Simulation summary

formula	symmetry	system	functional	remark	result	expt.
Hf₂TiN₃	P2/m, monoclinic	O-on-N substitution (O_N) (site 4 of 4), 1 of 12 replaced	PBE	-	substitution energy -1.58 eV	-
ZrWN2O2	Pc	-	PBE	-	static dielectric constant 34.2	-
yttrium indium oxide	Pm, monoclinic	-	r²SCAN	-	density 6.440 g/cm³; mean distance to the nearest neighbour 2.187 Å; lattice constant a 8.997 Å; lattice constant b 3.308 Å; lattice constant c 9.179 Å; β of the conventional cell 108.1 °	-
β-BaCu₂S₂ (1 0 0)	-	slab thickness = 5.8 Å	PBEsol	-	electron affinity 3.57 eV	-
Pb₂GeSi₉C₁₂	P3m1, trigonal	-	r²SCAN	-	electron effective mass 0.59 m_e	-
PbCdS₂ (101̄0)	R3̄m, rhombohedral	slab thickness = 4.6 Å	PBEsol	-	surface energy 0.39 J/m2	-
Al2AsP	P-4m2	-	PBE	-	volume 22.2 Å³/atom	-
fcc nickel	-	-	r²SCAN	-	magnetic moment 0.75 μB/atom	saturation moment per atom = 0.62 μB (ground state)
tetragonal PTO	-	-	PBEsol+U	-	calculated band gap 2.39 eV	-
NaSnN	P6₃mc, hexagonal	Sb-on-Sn substitution (Sb_Sn), 25% Sb doping	r²SCAN	-	lattice constant a 3.320 Å; lattice constant c 10.90 Å; mean distance from the doped site to its 3 nearest neighbours 2.253 Å; change in volume per atom -0.454 %	-
SnGeSi₄	Imm2, orthorhombic	-	HSE06	-	calculated band gap 0.98 eV	-
boron nitride	P6̄m2, hexagonal	free-standing 2D crystal, number of layers: 2	LDA	-	cleavage energy 0.16 J/m2	-
TiSi	Cmmm	(100) surface, 10.9 Å film	BLYP	doubtful: it includes the strain energy of another functional's geometry	surface energy 0.92 J/m2	-
ordered ZnSe₀.₂Te₀.₈ (112̄0)	R3m, rhombohedral	slab thickness = 8.5 Å	r²SCAN	-	electron affinity 3.31 eV	-
FeNiTi₂O₆	R3, rhombohedral	-	CHGNet 0.3.0 (machine-learned potential)	-	volume 10.6 Å³/atom	-
ordered WTe₁.₅S₀.₅	-	free-standing 2D crystal	RPBE	doubtful	electron affinity 4.48 eV	-
ZrGeTe₄	Cmc2₁, orthorhombic	-	GLLB-SC	-	hole mass (harmonic mean over directions) 0.409 m_e	-
beta-Si3N4	P63/m	(0001) surface, 4.4 Å film	HSE06@PBE	-	calculated band gap 2.66 eV	bulk Si3N4 (amorphous): band gap = 5.0 eV (approximate value)
bcc tantalum metal (1 1 0)	-	slab thickness = 7.0 Å	PBEsol	-	surface energy 2.60 J/m2	Ta (bcc, Im-3m): mean surface energy = 2.9 J/m² (value for 0 K)
LiCrS2	C2/m	Ti substituting for Cr, 1 in 8	revPBE	doubtful: the moment doesn't fit the electron count, so bands are partly filled on this k-mesh	net spin moment of the cell 2.667 μB; largest spin moment on one atom 2.830 μB	-
BaCaSr₂Zr₄O₁₂	Imm2, orthorhombic	-	MACE-MPA-0 (machine-learned potential)	-	formation energy -3.34 eV/atom	-
ZrCo₆Ge₆	P6/mmm, hexagonal	-	r²SCAN	doubtful: it includes the strain energy of another functional's geometry	formation energy -0.19 eV/atom	-
W₂MoSi₆ (0 0 1)	Fmmm, orthorhombic	slab thickness = 13.6 Å	PBE	-	calculated band gap 0.00 eV	-
CuCrF₄ (1 0 0)	Cmmm, orthorhombic	slab thickness = 6.8 Å	PBEsol	doubtful	surface energy 0.99 J/m2	-
SrBi2O6	P-31m	(11-20) surface, 8.4 Å film	PBEsol	-	surface energy 1.02 J/m2	-
α-quartz silicon dioxide (0001)	-	slab thickness = 12.7 Å	PBEsol	-	mean distance to the nearest neighbour 1.602 Å; distance between the film's outermost nuclei 11.82 Å; shortest distance between two atoms 1.524 Å	-
dicobalt silicide (1 0 0)	Pnma, orthorhombic	slab thickness = 4.9 Å	PBE	-	surface energy 2.11 J/m2	-
L11 PtCu	-	-	PBE	-	volume 14.0 Å³/atom	-
LaCo₄Zn	P6̄m2, hexagonal	-	PBE	-	magnetic moment 0.75 μB/atom	-
Sn2GeSe6	C2/m	sheet, 3 layers	HSE06	-	ionization potential 6.30 eV	-
KNaLi₆Pb₂O₈	P1, triclinic	-	MACE-MPA-0 (machine-learned potential)	-	elastic Debye temperature 352.5 K	-
hexagonal tantalum disilicide (0001)	-	slab thickness = 6.6 Å	PBE	-	density of states within about 0.2 eV of the Fermi level 0.865 states/eV per atom	-